{"compound": "ZnTa2O6", "space_group": "C2/m", "method": "DFT-r2SCAN", "lowest optical phonon frequency at Γ (imaginary shown as negative) [1/cm]": -113.7, "mean high-frequency relative permittivity": 4.247, "polarization-averaged long-wavelength refractive index": 2.061}
{"compound": "TaPd₂ intermetallic", "space_group": "Cmcm, no. 63", "system": "+1.6% isotropic strain within the (001) plane", "method": "DFT-r2SCAN", "DOS within ~0.2 eV of EF [states/eV per atom]": 0.489}
{"compound": "Pb2CdS2Te", "space_group": "Cm", "method": "MACE-MPA-0 (machine-learned potential)", "highest zone-center phonon frequency of the computed cell [1/cm]": 231.9}
{"compound": "yttrium aluminum iodide (YAlI₄)", "space_group": "C2/m, no. 12", "method": "r2SCAN+rVV10", "Al-site bond length averaged over the 6 nearest neighbours [angstrom]": 3.229}
{"compound": "WNb", "space_group": "R3", "method": "DFT-r2SCAN", "room-temperature resistivity [micro-ohm cm]": 73.2}
{"compound": "BaHgIn3", "space_group": "I-4m2", "method": "HISS", "DOS within ~0.2 eV of EF [states/eV per atom]": 0.295, "isotropic shear modulus μ (Hill approximation) [GPa]": 17.35, "Hill Young's modulus EH [GPa]": 45.50, "single-crystal elastic constant C11 [GPa]": 60.53, "single-crystal elastic constant C12 [GPa]": 18.93, "single-crystal elastic constant C13 [GPa]": 34.92}
{"compound": "lead silicide (PbSi₇)", "space_group": "Cmm2, no. 35", "method": "SCAN+rVV10", "average volume per atom [A^3/atom]": 23.0}
{"compound": "sodium yttrium scandium selenide (Na₂YScSe₄)", "space_group": "P2/m, no. 10", "method": "DFT-HSE06", "formation energy [eV/atom]": -1.86}